First-principles data

crystal	system	theory	remark	result
amorphous SiO2 network averaging 1/6 OH group per Si atom (model stoichiometry Si36O75H6)	one Xe atom	transition-state theory on PBE0-D3(BJ) on r2SCAN+rVV10 geometries	not checked against measurements; the glass is a bond-switching model; uncertain by an order of magnitude or more; a real film may be far more permeable	dilute-gas permeability at 25 °C (log10 of the value in mol/(m s Pa), median of 5 cells) -46.5; dilute-gas permeability at 200 °C (log10 of the value in mol/(m s Pa), median of 5 cells) -34.5; dilute-gas permeability at 400 °C (log10 of the value in mol/(m s Pa), median of 5 cells) -28.4
amorphous silicon oxycarbide with 9% C and no H (modelled as Si42C10O64)	one HF molecule, at one cell's bottleneck, in a ring of 10 Si, 1 C and 9 O atoms, centred 2.41 Å from the nearest atom of the undisturbed glass, closest contact H to O 1.63 Å	transition-state theory on r2SCAN+rVV10	not checked against measurements; the glass is a bond-switching model; for the intact gas, which may also react with the glass; one of the path's saddles is unconfirmed, so the barrier may be too low; uncertain by an order of magnitude or more; a real film may be far more permeable	log10 of that cell's dilute-gas permeability in mol/(m s Pa) at 200 °C -13.4; log10 of that cell's dilute-gas permeability in mol/(m s Pa) at 400 °C -13.9; log10 of that cell's dilute-gas permeability in mol/(m s Pa) at 900 °C -14.2
a-Si:H supercell of composition H12Si108 (hydrogen atomic fraction 10%)	one Ar atom	transition-state theory on r2SCAN on r2SCAN+rVV10 geometries	not checked against measurements; a learned potential made the glass; uncertain by an order of magnitude or more; a real film may be far more permeable	dilute-gas permeability at 25 °C (log10 of the value in mol/(m s Pa), median of 5 cells) -89.5; dilute-gas permeability at 200 °C (log10 of the value in mol/(m s Pa), median of 5 cells) -61.7; dilute-gas permeability at 400 °C (log10 of the value in mol/(m s Pa), median of 5 cells) -47.6
SiO2 with an amorphous structure	one Xe atom	transition-state theory on r2SCAN on r2SCAN+rVV10 geometries	not checked against measurements; a learned potential made the glass; uncertain by an order of magnitude or more; a real film may be far more permeable	dilute-gas permeability at 25 °C (log10 of the value in mol/(m s Pa), median of 5 cells) -62.5; dilute-gas permeability at 200 °C (log10 of the value in mol/(m s Pa), median of 5 cells) -44.8; dilute-gas permeability at 400 °C (log10 of the value in mol/(m s Pa), median of 5 cells) -35.8; dilute-gas permeability at 900 °C (log10 of the value in mol/(m s Pa), median of 5 cells) -26.7
hydrogenated amorphous silicon carbonitride (SiCN:H) with 39% H (modelled as Si36N22C28H54)	one Kr atom, at one cell's bottleneck, centred 1.09 Å from the nearest atom of the undisturbed glass, closest contact Kr to H 2.51 Å	transition-state theory on r2SCAN+rVV10	not checked against measurements; the glass is a bond-switching model; uncertain by an order of magnitude or more; a real film may be far more permeable	log10 of that cell's dilute-gas permeability in mol/(m s Pa) at 25 °C -30.3; log10 of that cell's dilute-gas permeability in mol/(m s Pa) at 200 °C -24.3; log10 of that cell's dilute-gas permeability in mol/(m s Pa) at 400 °C -21.3
borophosphosilicate glass with three B and two P to 14 Si (modelled as Si28B6P4O75)	one Kr atom, at one cell's bottleneck, in a ring of 7 Si, 1 B and 8 O atoms, centred 1.66 Å from the nearest atom of the undisturbed glass, closest contact Kr to B 2.58 Å	transition-state theory on r2SCAN+rVV10	not checked against measurements; the glass is a bond-switching model; uncertain by an order of magnitude or more; a real film may be far more permeable	log10 of that cell's dilute-gas permeability in mol/(m s Pa) at 25 °C -53.9; log10 of that cell's dilute-gas permeability in mol/(m s Pa) at 200 °C -39.3; log10 of that cell's dilute-gas permeability in mol/(m s Pa) at 400 °C -31.9; log10 of that cell's dilute-gas permeability in mol/(m s Pa) at 900 °C -24.3
organosilica glass (SiCOH) with equimolar CH3 and Si (model composition Si22C22O33H66)	one HCl molecule, at one cell's bottleneck, centred 1.44 Å from the nearest atom of the undisturbed glass, closest contact H to O 1.96 Å	transition-state theory on r2SCAN+rVV10	not checked against measurements; the glass is a bond-switching model; may hold only below about 10^5 Pa; a lower path may be missing; the top is approximate, as no saddle converged; uncertain by an order of magnitude or more; a real film may be far more permeable	log10 of that cell's dilute-gas permeability in mol/(m s Pa) at 25 °C -16.3
low-k organosilicate glass (SiCOH) with a 2:3 CH3:Si ratio (Si27C18O45H54 supercell)	one NO molecule, at one cell's bottleneck, centred 1.68 Å from the nearest atom of the undisturbed glass, closest contact N to H 2.51 Å	transition-state theory on r2SCAN+rVV10	not checked against measurements; the glass is a bond-switching model; the search can miss sites where the gas takes an electron or reacts; one of the path's saddles is unconfirmed, so the barrier may be too low; the top is approximate, as no saddle converged; uncertain by an order of magnitude or more; a real film may be far more permeable	log10 of that cell's dilute-gas permeability in mol/(m s Pa) at 25 °C -14.2; log10 of that cell's dilute-gas permeability in mol/(m s Pa) at 200 °C -14.1; log10 of that cell's dilute-gas permeability in mol/(m s Pa) at 400 °C -14.0
organosilicate glass (SiCOH) with 25% of its bridges as Si-CH2-Si (Si32C16O48H32 model)	one NH3 molecule, at one cell's bottleneck, centred 1.92 Å from the nearest atom of the undisturbed glass, closest contact H to H 1.93 Å	transition-state theory on r2SCAN+rVV10	not checked against measurements; the glass is a bond-switching model; a lower path may be missing; the top is approximate, as no saddle converged; uncertain by an order of magnitude or more; a real film may be far more permeable	log10 of that cell's dilute-gas permeability in mol/(m s Pa) at 200 °C -23.9; log10 of that cell's dilute-gas permeability in mol/(m s Pa) at 400 °C -21.5
a-SiC:H (42 at.% H, Si40C44H60)	one Ar atom, at one cell's bottleneck, in a ring of 9 Si and 9 C atoms, centred 1.56 Å from the nearest atom of the undisturbed glass, closest contact Ar to H 2.09 Å	transition-state theory on r2SCAN+rVV10	not checked against measurements; the glass is a bond-switching model; uncertain by an order of magnitude or more; a real film may be far more permeable	log10 of that cell's dilute-gas permeability in mol/(m s Pa) at 25 °C -52.0; log10 of that cell's dilute-gas permeability in mol/(m s Pa) at 200 °C -38.0; log10 of that cell's dilute-gas permeability in mol/(m s Pa) at 400 °C -30.9
amorphous organosilicate dielectric (SiCOH) averaging 0.33 methyl groups per silicon atom (simulated as Si30C10O55H30)	one Cl2 molecule, at one cell's bottleneck, centred 1.52 Å from the nearest atom of the undisturbed glass, closest contact Cl to H 2.46 Å	transition-state theory on r2SCAN+rVV10	not checked against measurements; the glass is a bond-switching model; a lower path may be missing; uncertain by an order of magnitude or more; a real film may be far more permeable	log10 of that cell's dilute-gas permeability in mol/(m s Pa) at 200 °C -20.8; log10 of that cell's dilute-gas permeability in mol/(m s Pa) at 400 °C -19.2
Si32P4O74 model of phosphosilicate glass with one phosphorus atom per eight silicon atoms	one H2O molecule, at one cell's bottleneck, in a ring of 9 Si, 2 P and 11 O atoms, centred 1.54 Å from the nearest atom of the undisturbed glass, closest contact H to O 1.61 Å	transition-state theory on r2SCAN+rVV10	not checked against measurements; the glass is a bond-switching model; uncertain by an order of magnitude or more; a real film may be far more permeable	log10 of that cell's dilute-gas permeability in mol/(m s Pa) at 200 °C -18.5; log10 of that cell's dilute-gas permeability in mol/(m s Pa) at 400 °C -17.6; log10 of that cell's dilute-gas permeability in mol/(m s Pa) at 900 °C -16.5